Computed values

We ran HSE06-D3(BJ)//r2SCAN+rVV10 on the etch step (*O)3Si(NH2) + HF(g) + NH3(g) → (*O)3SiF + NH3(g) + NH3(g) (HF replacing NH2, with NH3 as the proton's relay) on α-cristobalite SiO2(101) with 4.9 NH2 per nm² (1.63 nm² cell) (remark: the surface is metastable, as it has a lower form) and found that its computed gap of the thin slab with its surface states (before the step) is 6.05 eV, its highest occupied level of the slab (before the step, relative to vacuum) is -6.70 eV, its lowest unoccupied level of the slab (before the step, relative to vacuum) is -0.64 eV, its computed gap of the thin slab with its surface states (after the step, with any gaseous product gone) is 5.91 eV, its highest occupied level of the slab (after the step, with any gaseous product gone, relative to vacuum) is -6.61 eV and its lowest unoccupied level of the slab (after the step, with any gaseous product gone, relative to vacuum) is -0.70 eV. We ran HSE06-D3(BJ)//r2SCAN+rVV10 on the etch step (*Ge)(*GeH)2GeH + Br(g) → (*Ge)(*GeH)2Ge• + HBr(g) (Br• taking H) on H-Ge(110) surface with each top Ge atom singly terminated (1.36 nm² cell) (remark: its electronic state is in doubt; its k-points omit Γ, so the gap may be too wide; other bonds change too; the etchant has already bound at the start; the saddle may be that of another motion) and found that its computed gap of the thin slab with its surface states (at the transition state) is 0.09 eV. We ran HSE06-D3(BJ)//r2SCAN+rVV10 on the reaction O-H* + InMe3 → O-InMe2* + CH4 (first ligand exchange) on Si(111), with one OH on each top Si atom (1.15 nm² cell) (remark: its k-points omit Γ, so the gap may be too wide) and found that its computed gap of the thin slab with its surface states (before the step) is 1.74 eV, its highest occupied level of the slab (before the step, relative to vacuum) is -4.91 eV, its lowest unoccupied level of the slab (before the step, relative to vacuum) is -3.17 eV, its computed gap of the thin slab with its surface states (at the transition state) is 1.73 eV, its computed gap of the thin slab with its surface states (after the step, with any gaseous product gone) is 1.72 eV and its highest occupied level of the slab (after the step, with any gaseous product gone, relative to vacuum) is -4.82 eV. We ran HSE06-D3(BJ)//r2SCAN+rVV10 on the etch step (*Si)GeF3 + HF(g) → *SiH + GeF4(g) (HF breaking the last Ge-Si back bond; once the site has reacted with 2 F2) on fluorine-passivated Si0.5Ge0.5(100)-2×1 surface with a single F bonded to every dimer atom (at the Ge that starts bonded to F at 1.70, F at 1.76, F at 1.76, F at 2.27 and Si at 2.37 Å, whose 2.37 Å bond breaks, 1.22 nm² cell) (remark: its k-points omit Γ, so the gap may be too wide; may include the relief of strain in an etched pit; one random arrangement of the alloy; other bonds change too) and found that its computed gap of the thin slab with its surface states (after the step, with any gaseous product gone) is 2.07 eV, its highest occupied level of the slab (after the step, with any gaseous product gone, relative to vacuum) is -7.36 eV and its lowest unoccupied level of the slab (after the step, with any gaseous product gone, relative to vacuum) is -5.29 eV. We ran HSE06-D3(BJ)//r2SCAN+rVV10 on the etch step (*N)3SiF + FNO(g) → (*N)2SiF2 + *N(NO) (FNO breaking the Si-N back bond) on amorphous Si3N4 surface with 4.3 F/nm² and 4.3 NH/nm² (at the Si that starts bonded to F at 1.58, N at 1.73, N at 1.77 and N at 1.80 Å, whose 1.77 Å bond breaks, 1.16 nm² cell) (remark: one patch of a glass that a learned potential made; one site of one small amorphous model; the surface is metastable, as it has a lower form) and found that its computed gap of the thin slab with its surface states (before the step) is 4.97 eV, its highest occupied level of the slab (before the step, relative to vacuum) is -6.93 eV and its lowest unoccupied level of the slab (before the step, relative to vacuum) is -1.96 eV. When the reaction O-H* + BCl3 → O-BCl2* + HCl (first ligand exchange) on hydroxylated monoclinic HfO2 (-111) with terminal OH, bridging OH and H2O densities of 2.3, 2.3 and 2.3 nm⁻² respectively (1.31 nm² cell) is calculated with HSE06-D3(BJ)//r2SCAN+rVV10, the computed gap of the thin slab with its surface states (before the step) is 5.85 eV, the highest occupied level of the slab (before the step, relative to vacuum) is -7.28 eV and the lowest unoccupied level of the slab (before the step, relative to vacuum) is -1.43 eV. When the etch step (*C)2(*CH)CH + H2O(g) → (*C)(*CH)CH(OH) + *CH (H2O breaking the C-C back bond) on mono-H-terminated diamond(100)-(2×1) with one H per dimer atom (1.01 nm² cell) is calculated with HSE06-D3(BJ)//r2SCAN+rVV10 (remark: its k-points omit Γ, so the gap may be too wide), the computed gap of the thin slab with its surface states (before the step) is 4.62 eV, the highest occupied level of the slab (before the step, relative to vacuum) is -5.11 eV, the lowest unoccupied level of the slab (before the step, relative to vacuum) is -0.49 eV, the computed gap of the thin slab with its surface states (at the transition state) is 3.23 eV and the computed gap of the thin slab with its surface states (with the products adsorbed) is 4.30 eV. We ran HSE06-D3(BJ)//r2SCAN+rVV10 on the etch step *In + *OH + HF(g) + HF(g) → *In-F + HF(g) + H2O(g) (HF turning OH into H2O, with a second HF as the proton's relay) on bixbyite In2O3(111) hydroxylated with 3.4 bridging OH nm⁻² (1.78 nm² cell) (remark: the saddle covers only a later part of the step; the saddle may be that of another motion) and found that its computed gap of the thin slab with its surface states (at the transition state) is 2.71 eV.